Computed values

rev-vdW-DF2//r²SCAN+rVV10 gives the removal of one surface atom as SiCl2(g) on mono-H-terminated Si(100)-(2×1) (one H bonded to each dimer atom) following adsorption of 1.7 HCl per nm² (1.18 nm² supercell) (remark: not checked against measurements; a rebuilt layer, which a real surface needn't reach; an upper bound) a removal energy (at the easiest site found, with any ligands taken from the surface) of 4.58 eV.
rev-vdW-DF2//r²SCAN+rVV10 gives the removal of one surface atom as AlH(g) on H-adsorbed Al(110) (θ = 1.1 H/nm², initially adsorbate-free surface) (0.90 nm² supercell) (remark: not checked against measurements; an upper bound) a removal energy (at the easiest site found, with any ligands taken from the surface) of 2.67 eV.
r²SCAN+rVV10 gives the removal of one surface atom as Ru(g) on clean RuAl(110) surface after uptake of 8.0 I atoms/nm² (1.00 nm² supercell) (remark: not checked against measurements; an upper bound; r2SCAN+rVV10's magnetism here may be an artefact) a removal energy (at the easiest site found, with any ligands taken from the surface) of 7.23 eV.
RPBE//r²SCAN+rVV10 predicts that the removal of one surface atom as GeF2(g) on F adsorbed on clean Ge(100)-p(2×2) with tilted dimers, 9.4 atoms/nm² (1.28 nm² supercell) (remark: not checked against measurements; a rebuilt layer, which a real surface needn't reach; an upper bound) has a removal energy (at the easiest site found, with any ligands taken from the surface) of 0.34 eV.
RPBE//r²SCAN+rVV10 predicts that the removal of one surface atom as SiCl4(g) on reorganized amorphous Si3N4 surface with NH2 and NH terminations after HCl adsorption to a coverage of 5.2 nm⁻² (1.16 nm² supercell) (remark: not checked against measurements; a rebuilt layer, which a real surface needn't reach; an upper bound; one patch of a glass that a learned potential made) has a removal energy (at the easiest site found, with any ligands taken from the surface) of 2.35 eV.
HSE06//r²SCAN+rVV10 gives the removal of one surface atom as ZnCl2(g) on (10-10)-oriented wurtzite ZnO with 3.0 HCl/nm² adsorbed on a previously adsorbate-free surface (1.34 nm² supercell) (remark: not checked against measurements; an upper bound) a removal energy (at the easiest site found, with any ligands taken from the surface) of 2.87 eV.
rev-vdW-DF2//r²SCAN+rVV10 predicts that the removal of one surface atom as H2O(g) on rearranged OH-terminated amorphous Al2O3 after adsorption of 3.6 HCl/nm² (1.11 nm² supercell) (remark: not checked against measurements; a rebuilt layer, which a real surface needn't reach; an upper bound; one patch of a glass that a learned potential made) has a removal energy (at the easiest site found, with any ligands taken from the surface) of 1.11 eV.
RPBE//r²SCAN+rVV10 predicts that the removal of one surface atom as SiCl4(g) on initially bare Si0.5Ge0.5(100), with buckled dimers (p(2×2)), after adsorbing 4.9 HCl per nm² (1.23 nm² cell) (remark: not checked against measurements; a rebuilt layer, which a real surface needn't reach; an upper bound; one random arrangement of the alloy) has a removal energy (at the easiest site found, with any ligands taken from the surface) of 1.60 eV.
r²SCAN+rVV10 predicts that the removal of one surface atom as AlCl3(g) on initially bare AlN(10-10), after adsorbing 13.0 Cl per nm² (0.93 nm² cell) (remark: not checked against measurements; a rebuilt layer, which a real surface needn't reach; an upper bound) has a removal energy (at the easiest site found, with any ligands taken from the surface) of 1.05 eV.
RPBE//r²SCAN+rVV10 gives the removal of one surface atom as HfF4(g) on pristine monoclinic HfO2(-111) slab after adding 10.7 HF per nm² as adsorbate (1.31 nm² supercell) (remark: not checked against measurements; a rebuilt layer, which a real surface needn't reach; an upper bound) a removal energy (at the easiest site found, with any ligands taken from the surface) of 1.54 eV.
rev-vdW-DF2//r²SCAN+rVV10 gives the removal of one surface atom as GaCl3(g) on rearranged form of bare β-Ga2O3(010), after adsorbing 7.3 HCl per nm² (1.37 nm² cell) (remark: not checked against measurements; a rebuilt layer, which a real surface needn't reach; an upper bound) a removal energy (at the easiest site found, with any ligands taken from the surface) of 1.37 eV.
RPBE//r²SCAN+rVV10 predicts that the removal of one surface atom as PtI2(g) on I-adsorbed Pt(111) (θ = 5.0 I/nm², initially adsorbate-free surface) (0.80 nm² supercell) (remark: not checked against measurements; an upper bound) has a removal energy (at the easiest site found, with any ligands taken from the surface) of 3.45 eV.
r²SCAN+rVV10 gives the removal of one surface atom as Mo(g) on H-adsorbed Mo(110) (θ = 7.2 H/nm², initially adsorbate-free surface) (0.84 nm² supercell) (remark: not checked against measurements; an upper bound) a removal energy (at the easiest site found, with any ligands taken from the surface) of 7.66 eV.
rev-vdW-DF2//r²SCAN+rVV10 gives the removal of one surface atom as Cu(g) on H-adsorbed Cu(110) (θ = 16.7 H/nm², initially adsorbate-free surface) (0.72 nm² supercell) (remark: not checked against measurements; a rebuilt layer, which a real surface needn't reach; an upper bound) a removal energy (at the easiest site found, with any ligands taken from the surface) of 3.69 eV.
HSE06//r²SCAN+rVV10 predicts that the removal of one surface atom as H2O(g) on 1.5 HCl/nm² adsorbed on hydroxylated monoclinic ZrO2(-111) with an initial bridging-OH coverage of 4.5 nm⁻² (1.33 nm² supercell) (remark: not checked against measurements; a rebuilt layer, which a real surface needn't reach; an upper bound) has a removal energy (at the easiest site found, with any ligands taken from the surface) of 1.03 eV.
r²SCAN+rVV10 predicts that the removal of one surface atom as CF2(g) on diamond(100) slab with F surface coverage of 23.7 atoms per square nanometre, built from the bare (2×1) surface with symmetric dimers (1.01 nm² supercell) (remark: not checked against measurements; a rebuilt layer, which a real surface needn't reach; an upper bound; r2SCAN+rVV10's magnetism here may be an artefact) has a removal energy (at the easiest site found, with any ligands taken from the surface) of 2.80 eV.